crystal & space group & functional & remark & formation energy [eV atom⁻¹] \\
\hline
ordered SnSe₁.₅Te₀.₅ & Pmn2₁ & HSE06+D3(BJ) & - & -0.35 \\
ZrHf₂S₄Se₂ & Cm & r2SCAN+rVV10 & doubtful: it includes the strain energy of another functional's geometry & -1.77 \\
GaIn₄Te₄Se & Imm2 & DFT-r2SCAN & - & -0.37 \\
AgZnMgF₅ & Cmc2₁ & DFT (LDA) & - & -2.62 \\
OsRbCsO₄ & I4̄ & DFT-HSE06 & - & -1.32 \\
Sn₂Pb₂SeS₂Te & Amm2 & r2SCAN+rVV10+SOC & - & -0.48 \\
CuMgP & P6̄2m & BEEF-vdW & doubtful: it includes the strain energy of another functional's geometry & -0.41 \\
Bi₂Y₃LaAsTe & C2/m & DFT-r2SCAN & - & -1.44 \\
Ti2Os3RuSi2 & Pn-3m & PET-OMAD-S (machine-learned potential) & - & -0.72 \\
Y2CS & P63/mmc & DFT-r2SCAN & - & -1.57 \\
Sc₆As₂Se₃S & C2 & PET-OMAD-S (machine-learned potential) & - & -1.70 \\
Zn₂Ir₂B & P4/mbm & DFT-HSE06 & doubtful: it includes the strain energy of another functional's geometry & -0.36 \\
Ge₃Te₄ & C2/m & DFT (LDA) & doubtful: it includes the strain energy of another functional's geometry & -0.02 \\
Sn₃AgNi₁₂ & P4/mmm & DFT-PBEsol & - & -0.09 \\
InIr₈ & I4/mmm & MACE-MPA-0 (machine-learned potential) & - & 0.06 \\
RhIn₃Na₄Se₈ & R3̄m & DFT-HSE06 & - & -0.91 \\
Sn₂CdMgO₆ & R3 & DFT-HSE06 & - & -1.82 \\
Sc₄SbTe₃ & I4/mmm & DFT-r2SCAN & - & -1.27 \\
Pb4SSe3 & C2/m & r2SCAN-L & doubtful: it includes the strain energy of another functional's geometry & -0.68 \\
Pt6Zn2PbSb3 & Pm & DFT-PBEsol & - & -0.37 \\
Li₂ZrF₆ (lithium hexafluorozirconate) & P3̄1m & DFT-HSE06 & - & -3.58 \\
La₅As₄Bi & I4/mmm & DFT-HSE06 & doubtful: it includes the strain energy of another functional's geometry & -1.68 \\
NbTaSr₂O₇ & Amm2 & DFT-r2SCAN & - & -3.30 \\
OsTaSb & F4̄3m & OFR2 & doubtful: it includes the strain energy of another functional's geometry & -0.31 \\
Al₂Pt₃Nb & P4/mmm & DFT-HSE06 & doubtful: it includes the strain energy of another functional's geometry & -1.01 \\
Sn₂NbTe₂S₂Se₂ & Cm & rev-vdW-DF2 & doubtful: it includes the strain energy of another functional's geometry & -0.40 \\
Au₅Pt₅Ba₂ & Pmmm & DFT-PBEsol & - & -0.48 \\
Mo₂Nb & I4/mmm & DFT-PBEsol & - & -0.11 \\
RbKCu2H4 & F-43m & DFT-HSE06 & - & -0.12 \\
Hg₃Cd₃Mg₂Se₂Te₆ & P1 & DFT-r2SCAN & - & -0.56 \\
Ru₂NaKO₆ & C2/c & DFT-PBEsol & not the ground state & -1.20 \\
ReMoS₃Se & Cm & optPBE-vdW & doubtful: it includes the strain energy of another functional's geometry & -0.60 \\